| Formula | System | Theory | Remark | Initial-state Ga 1s binding-energy shift (relative to its element's mean in the defect-free film) [eV] | Initial-state Ga 1s binding-energy shift (relative to the same atom without the defect) [eV] |
|---|---|---|---|---|---|
| amorphous In-Ga mixed oxide with a molar In-to-Ga ratio of 1:5 | Ga atom (bonded to 5 O; 3.67 Å from the defect) at interstitial H (charge -1; as a hydroxyl; nearest metals Ga at 2.4 Å, Ga at 2.6 Å, Ga at 2.7 Å, Ga at 2.7 Å and Ga at 2.8 Å) | DFT (r2SCAN) | not checked against measurements; a learned potential made the glass; metals trap two of the electrons, and in HSE06 such forms are almost never as stable as charge +1; without the cell's charged background, about 0.2 eV higher per unit of positive charge; with the core hole its sign may differ | -0.07 | -0.12 |
| amorphous Ga-Zn mixed oxide with a molar Ga-to-Zn ratio of 2:1 | Ga atom (bonded to 5 O; 3.52 Å from the defect) at an O vacancy holding one H (charge +1; as H on metal; the missing O was bonded to 2 Ga and 1 Zn; nearest metals Ga at 1.7 Å, Zn at 1.8 Å, Ga at 3.0 Å, Zn at 3.3 Å and Ga at 3.5 Å) | DFT (r2SCAN) | not checked against measurements; a learned potential made the glass; without the cell's charged background, about 0.2 eV higher per unit of positive charge; with the core hole its sign may differ | -0.16 | -0.14 |
| In-Ga-Zn oxide (amorphous, 1:1:4 metal atomic ratio) | Ga atom (bonded to 4 O; 3.27 Å from the defect) at interstitial H (charge +1; as a hydroxyl; nearest metals Zn at 2.3 Å, Ga at 2.4 Å, Zn at 2.5 Å, Ga at 2.6 Å and Zn at 3.1 Å) | DFT (r2SCAN) | not checked against measurements; a learned potential made the glass; includes a lasting rearrangement of the glass; without the cell's charged background, about 0.2 eV higher per unit of positive charge; with the core hole its sign may differ | 0.16 | -0.02 |
| amorphous In-Ga-Zn oxide (In:Ga:Zn = 2:3:1) | Ga atom (bonded to 4 O; 3.96 Å from the defect) at interstitial H (charge -1; as a hydroxyl; nearest metals Ga at 2.5 Å, In at 2.7 Å, In at 2.8 Å, In at 3.0 Å and Ga at 3.0 Å) | DFT (r2SCAN) | not checked against measurements; a learned potential made the glass; it may ionize in a larger cell; metals trap two of the electrons, and in HSE06 such forms are almost never as stable as charge +1; without the cell's charged background, about 0.2 eV higher per unit of positive charge; with the core hole its sign may differ | -0.12 | 0.08 |
| In-Ga-Zn oxide (amorphous, 1:4:1 metal atomic ratio) | Ga atom (bonded to 4 O; 3.95 Å from the defect) at interstitial H (charge -1; as H on metal; nearest metals Zn at 1.7 Å, Zn at 1.7 Å, Ga at 2.6 Å, Ga at 3.1 Å and In at 3.3 Å) | DFT (r2SCAN) | not checked against measurements; a learned potential made the glass; usually not the lowest form at this charge; without the cell's charged background, about 0.2 eV higher per unit of positive charge; with the core hole its sign may differ | -0.19 | -0.04 |
| amorphous In-Ga oxide (In:Ga = 3:1) | Ga atom (neighbours O at 1.82, 1.85 and 1.87 Å; H at 1.57 Å; nearest metal In at 3.24 Å; 1.57 Å from the defect) at interstitial H (charge -1; as H on metal; nearest metals Ga at 1.6 Å, In at 2.4 Å, In at 3.1 Å, In at 3.3 Å and Ga at 3.6 Å) | DFT (r2SCAN) | not checked against measurements; a learned potential made the glass; usually not the lowest form at this charge; includes a lasting rearrangement of the glass; without the cell's charged background, about 0.2 eV higher per unit of positive charge; with the core hole its sign may differ | 0.15 | 0.20 |
| amorphous Ga-Zn mixed oxide with a molar Ga-to-Zn ratio of 5:1 | Ga atom (bonded to 4 O and 1 H; to 4 O without the defect; 1.65 Å from the defect) at interstitial H (charge -1; as H on metal; nearest metals Ga at 1.6 Å, Ga at 1.6 Å, Ga at 2.9 Å, Ga at 3.0 Å and Ga at 3.3 Å) | DFT (r2SCAN) | not checked against measurements; a learned potential made the glass; usually not the lowest form at this charge; without the cell's charged background, about 0.2 eV higher per unit of positive charge; with the core hole its sign may differ | -0.01 | -0.28 |
| In-Ga-Zn oxide (amorphous, 3:1:1 metal atomic ratio) | Ga atom (bonded to 5 O; 3.29 Å from the defect) at interstitial H (charge -1; as H on metal; nearest metals In at 1.9 Å, In at 1.9 Å, Ga at 3.2 Å, Ga at 3.3 Å and Ga at 3.3 Å) | DFT (r2SCAN) | not checked against measurements; a learned potential made the glass; usually not the lowest form at this charge; without the cell's charged background, about 0.2 eV higher per unit of positive charge; with the core hole its sign may differ | 0.00 | 0.10 |
| In-Ga-Zn oxide (amorphous, 3:2:1 metal atomic ratio) | Ga atom (bonded to 4 O; to 5 O without the defect; 2.42 Å from the defect) at an O vacancy (charge +2; the missing O was bonded to 3 In and 1 Ga; nearest metals In at 2.3 Å, In at 2.4 Å, Ga at 2.4 Å, In at 2.5 Å and Ga at 3.7 Å) | DFT (r2SCAN) | not checked against measurements; a learned potential made the glass; without the cell's charged background, about 0.2 eV higher per unit of positive charge; with the core hole its sign may differ | 0.02 | 0.04 |
| In-Ga-Zn oxide (amorphous, 1:2:1 metal atomic ratio) | Ga atom (bonded to 5 O; 3.72 Å from the defect) at an O vacancy holding one H (charge -1; as H on metal; the missing O was bonded to 1 In and 2 Zn; nearest metals Zn at 1.7 Å, Zn at 1.9 Å, In at 2.3 Å, Ga at 3.3 Å and Ga at 3.7 Å) | DFT (r2SCAN) | not checked against measurements; a learned potential made the glass; metals trap two of the electrons, and in HSE06 such forms are almost never as stable as charge +1; without the cell's charged background, about 0.2 eV higher per unit of positive charge; with the core hole its sign may differ | 0.11 | 0.19 |
| amorphous In-Ga oxide (In:Ga = 2:1) | Ga atom (bonded to 5 O; 3.14 Å from the defect) at interstitial H (charge -1; as a hydroxyl; nearest metals In at 2.5 Å, In at 2.6 Å, In at 2.7 Å, Ga at 2.8 Å and Ga at 3.1 Å) | DFT (r2SCAN) | not checked against measurements; a learned potential made the glass; metals trap two of the electrons, and in HSE06 such forms are almost never as stable as charge +1; includes a lasting rearrangement of the glass; without the cell's charged background, about 0.2 eV higher per unit of positive charge; with the core hole its sign may differ | 0.06 | -0.02 |
| amorphous In-Ga mixed oxide with a molar In-to-Ga ratio of 1:2 | Ga atom (neighbours O at 1.85, 1.94, 2.05 and 2.05 Å; H at 1.72 Å; nearest metal Ga at 2.96 Å; 1.72 Å from the defect) at an O vacancy holding one H (charge +1; as H on metal; the missing O was bonded to 1 In and 2 Ga; nearest metals Ga at 1.9 Å, In at 2.3 Å, Ga at 2.5 Å, Ga at 2.8 Å and Ga at 3.5 Å) | DFT (r2SCAN) | not checked against measurements; a learned potential made the glass; without the cell's charged background, about 0.2 eV higher per unit of positive charge; with the core hole its sign may differ | 0.39 | 0.37 |
| amorphous form of Ga2O3 | Ga atom (bonded to 4 O; 3.15 Å from the defect) at an O vacancy (charge +2; the missing O was bonded to 2 Ga; nearest metals Ga at 2.5 Å, Ga at 2.9 Å, Ga at 3.2 Å, Ga at 3.4 Å and Ga at 3.6 Å) | DFT (r2SCAN) | not checked against measurements; a learned potential made the glass; includes a lasting rearrangement of the glass; without the cell's charged background, about 0.2 eV higher per unit of positive charge; with the core hole its sign may differ | -0.17 | 0.03 |
| In-Ga-Zn oxide (amorphous, 1:3:2 metal atomic ratio) | Ga atom (bonded to 5 O; to 4 O without the defect; 2.38 Å from the defect) at interstitial H (charge -1; as a hydroxyl; nearest metals Ga at 2.4 Å, Ga at 2.7 Å, Ga at 2.7 Å, In at 2.7 Å and In at 2.8 Å) | DFT (r2SCAN) | not checked against measurements; a learned potential made the glass; metals trap two of the electrons, and in HSE06 such forms are almost never as stable as charge +1; without the cell's charged background, about 0.2 eV higher per unit of positive charge; with the core hole its sign may differ | 0.20 | -0.26 |
| amorphous Ga-Zn mixed oxide with a molar Ga-to-Zn ratio of 1:1 | Ga atom (with a share of the trapped electrons; neighbours O at 1.90, 1.91 and 1.91 Å; nearest metal Ga at 2.54 Å; 1.88 Å from the defect) at an O vacancy (charge 0; the missing O was bonded to 3 Ga; nearest metals Ga at 1.5 Å, Ga at 1.9 Å, Ga at 2.1 Å, Zn at 3.2 Å and Zn at 3.6 Å) | DFT (r2SCAN) | not checked against measurements; a learned potential made the glass; includes a lasting rearrangement of the glass; with the core hole its sign may differ | 0.01 | -0.33 |
| In-Ga-Zn oxide (amorphous, 2:1:3 metal atomic ratio) | Ga atom (bonded to 4 O; 2.61 Å from the defect) at an O vacancy (charge +2; the missing O was bonded to 3 In and 1 Ga; nearest metals In at 2.2 Å, In at 2.3 Å, In at 2.5 Å, Ga at 2.6 Å and Ga at 3.1 Å) | DFT (r2SCAN) | not checked against measurements; a learned potential made the glass; without the cell's charged background, about 0.2 eV higher per unit of positive charge; with the core hole its sign may differ | 0.12 | -0.08 |